DFT results

surface-hydroxylated m-HfO2(-111) (2.3 OH_t and 2.3 OH_br per nm²), C atom (in C12H30N4W; bonded to N and 3 C; C-N 1.44 Å, C-C 1.53 to 1.54 Å) of reacted W(NtBu)2(NMe2)2 (turned into C12H31N4OW (with OH from the slab, on Hf and O)), surface concentration Γ = 0.57 nm⁻² / r2SCAN+rVV10 (remark: other products may be lower) / height above the topmost non-hydrogen atom of the adsorbate-free surface 4.0 angstrom
hydroxylated (0001) surface of α-Al2O3 with a bridging OH density of 15.3 nm⁻², O atom (in H2HfO2; bonded to H and Hf; one of 2 alike) of the adsorbed product of the step O-H* + O-Hf(OH)3* → (O)2Hf(OH)2* + H2O (earlier: HfCl4 binds at O-H and loses Cl as HCl, then H2O replaces the grafted group's Cl with OH, releasing HCl (three times)), surface concentration Γ = 0.73 nm⁻² / r2SCAN+rVV10 (remark: the product may have lower forms) / height above the topmost non-hydrogen atom of the adsorbate-free surface 2.5 angstrom
clean monoclinic ZrO2(-111) surface, Cl atom (in Cl5W; bonded to W; Cl-W 2.31 Å) of reacted WCl6 (split into Cl5W (on O and Zr) and Cl (on Zr)), surface concentration Γ = 0.75 nm⁻² / r2SCAN+rVV10 (remark: other products may be lower) / height above the topmost non-hydrogen atom of the adsorbate-free surface 4.2 angstrom